Calculations on the MnPd7P2(103) surface in I4/mmm with DFT-r2SCAN yield a work function of 4.5 eV.
With DFT-r2SCAN, we obtain for the (010) surface of Sc6IrAg5 in Cmmm a work function of 3.7 eV.
Calculations on the Ni2Ga3(02-21) surface in P-3m1 (spin polarisation off) with DFT-r2SCAN yield a work function of 4.4 eV.
Calculations on the Nb4NiSi(310) surface in P4/mcc (spin polarisation off) with DFT-r2SCAN yield a work function of 4.0 eV.
Calculations on the (111) surface of Zr2Zn2Al in Cmmm with DFT-r2SCAN yield a work function of 4.0 eV.
Calculations on the Sr3Pd7B2(0001) surface in R-3m with DFT-r2SCAN yield a work function of 2.4 eV.
With DFT-r2SCAN, we obtain for the Ti2ZnAl(203) surface in P4/mmm a work function of 4.2 eV.
Calculations on the Ti8MnCu3(110) surface in P4/mmm with DFT-r2SCAN yield a work function of 3.8 eV.